Computed values

Crystal  Symmetry  Method  Interband ε2 (3 eV)  Interband ε2 (5 eV)
O6 Rh1 Sb2  P42/mnm  r²SCAN  2.2  4.1
Ag4 Pt1 Sc5  P4/mmm  r²SCAN  7.1  7.5